## Fe12B5Si in Immm
DFT (LDA) results
density of states within about 0.4 eV of the Fermi energy: 0.997 states/eV per atom
spin polarization near the Fermi level: -27.74 %
largest atomic spin magnetic moment: 2.040 Bohr magnetons

## TaNbW6 in Cmmm, neutral W-on-Ta antisite, 32-atom cell
DFT-PBEsol results
density of states within about 0.4 eV of the Fermi energy: 0.407 states/eV per atom

## YPtCuGa2 in P4/nmm, Zr substituting for Y, 1 in 6
DFT-r2SCAN results
density of states within about 0.4 eV of the Fermi energy: 0.489 states/eV per atom

## Fe4CoPt3 in I4/mmm, No. 139
DFT-PBEsol results
C13: 179.6 GPa
C33: 319.7 GPa
C44: 128.9 GPa
largest atomic spin magnetic moment: 2.804 Bohr magnetons
ν_VRH: 0.306
longitudinal wave velocity of the polycrystalline aggregate: 5.031 km/s

## Ga2Al3P4As in Imm2, (010) surface, 5.8 Å film
rSCAN results
remark: doubtful: it includes the strain energy of another functional's geometry
γ_surf: 1.00 J/m^2

## ZrTiCu, (110) surface slab, thickness ≈ 9 Å
v2-sregTM results
density of states within about 0.2 eV of the Fermi energy: 1.321 states/eV per atom

## Ca5Al4 in C2/m, No. 12, Sn at the Al position (next to 1 Al), 1 in every 16 substituted
DFT-HSE06 results
density of states within about 0.4 eV of the Fermi energy: 0.523 states/eV per atom

## Pt6Ni2Al in C2/m, (001) surface, 7.7 Å film
DFT-HSE06 results
theoretical electronic band gap: 0.00 eV

## InGa7Sb8 in Fmm2
DFT-r2SCAN results
enthalpy of formation: -0.23 eV/atom

## NaNb3O8 in Pmmn, No. 59, Ta at the Nb position (4-fold site), 1 in every 12 substituted
DFT-r2SCAN results
remark: doubtful: two programs disagree under PBEsol
substitution energy E_sub: -0.60 eV

## ScAgSe2 in P212121, (001) surface, 19.6 Å film
DFT-r2SCAN results
γ_surf: 0.48 J/m^2

## Ca2Cu2Ga in C2/c, No. 15, (100)-oriented surface, thickness t = 13.7 Å
r2SCAN+D3(BJ) results
work function φ: 2.52 eV

## Sr2Pd in I4/mmm, No. 139, Au at the Pd position, 1 in every 9 substituted
DFT-PBEsol results
density of states within about 0.4 eV of the Fermi energy: 0.662 states/eV per atom

## CuBiSF2 in Cmcm, No. 63
HSEsol results
theoretical Eg^dir: 3.291 eV
directionally averaged hole effective mass (harmonic mean): 0.711 m0

## Na2CdMnCl6 in R3, No. 146, neutral vacant Na site (site 1 of 2), 30-atom cell, chemical potentials of the pure elements
BLYP results
remark: doubtful: it includes the strain energy of another functional's geometry
energy of formation: 3.90 eV

## Fe5Rh in C2/m, No. 12
MACE-MPA-0 (machine-learned potential) results
enthalpy of formation: -0.01 eV/atom

## Hf2TaMoSi2 in Pmc21, No. 26, vanadium at the Ta position, 1 in every 4 substituted
MS-B86bl results
density of states within about 0.4 eV of the Fermi energy: 0.311 states/eV per atom

## CaY3Pt8 in P3m1, No. 156, Ni at the Pt position (site 2 of 4), 1 in every 24 substituted
DFT-HSE06 results
density of states within about 0.4 eV of the Fermi energy: 0.448 states/eV per atom

## Nb2Si3C5 in P3m1, Ge substituting for C (site 3 of 5), 1 in 20
DFT-r2SCAN results
density of states within about 0.4 eV of the Fermi energy: 0.321 states/eV per atom

## Sr2SnO4 in Cmce, Bi substituting for Sn, 1 in 4
DFT-PBEsol results
total spin moment per cell: 0.998 Bohr magnetons
largest atomic spin magnetic moment: 0.178 Bohr magnetons

## RbClF in I4/mmm, (110) surface, 8.4 Å film
MS-PBEl results
valence band maximum below the vacuum level: 6.20 eV

## YScCu in I4mm, No. 107, neutral antisite Y on the Sc sublattice, 27 atoms per supercell
DFT-HSE06 results
density of states within about 0.4 eV of the Fermi energy: 0.708 states/eV per atom

## TaWAs2 in Pmn21, No. 31
DFT-r2SCAN results
mean atomic volume: 17.1 A^3/atom

## Ti2WMoC4 in R3m, No. 160
DFT-r2SCAN results
cell length a: 3.056 Å
lattice parameter c: 30.33 Å
mass density: 8.600 g/cm3
mean nearest-neighbour (NN) spacing: 2.162 Å
minimum atomic pair distance r_min: 2.155 Å

## HfZr2AlC in Cmc21, No. 36
DFT-r2SCAN results
density of states within about 0.4 eV of the Fermi energy: 0.599 states/eV per atom
mixing enthalpy with respect to Cmcm Zr3AlC and Cmcm Hf3AlC: 0.580 meV atom⁻¹

## MgSnP in P4/nmm, (100) surface, 17.5 Å film
DFT-PBEsol results
γ_surf: 0.51 J/m^2

## Pt3NiAl5 in P3m1, (11-20) surface, 6.2 Å film
DFT-r2SCAN results
γ_surf: 1.48 J/m^2

## BaCaLa in P4/nmm, (100) surface, 3.9 Å film
DFT-PBEsol results
remark: doubtful: a label or description may not fit the structure that was computed
density of states within about 0.2 eV of the Fermi energy: 1.901 states/eV per atom

## Ta4W5 in P-3m1, No. 164
PET-OMAD-S (machine-learned potential) results
bulk modulus B: 237 GPa

## TaNb5Mo6 in Immm, No. 71, (001)-oriented surface, thickness t = 20.3 Å
MACE-MPA-0 (machine-learned potential) results
γ_surf: 2.55 J/m^2

## Ni2Zn2Ge in P-3m1, (10-10) surface, 3.4 Å film
DFT-PBEsol results
work function φ: 4.48 eV

## Mg2SbAsSe6 in R3, No. 146
DFT (LDA) results
enthalpy of formation: -0.46 eV/atom